Ba3MgO (Pm-3m), +2% biaxial strain in the (001) plane
functional: PBEsol
remark: without LO-TO splitting
highest Γ-point phonon frequency: 159 cm-1

MgNa2SnS4 (I-4)
functional: r²SCAN
computed band-gap energy: 2.94 eV